Calculated properties

BGaIn$_{2}$P$_{4}$ (space group Amm2)
functional: DFT (PBEsol)
energy relative to the ordered Pmm2 structure: -18.94 meV per atom

AlCu$_{7}$ (space group P2/m)
functional: BEEF-vdW
average DOS within approximately ±0.2 eV of the Fermi level: 0.275 states/eV per atom

Al$_{2}$InN$_{4}$Sc (space group P3m1)
functional: DFT (PBEsol)
incompressibility: 165 GPa

BiFrKNa (space group P$\bar{3}$m1), at the lattice parameters of FrKNaSb
functional: r2SCAN meta-GGA
incompressibility: 13 GPa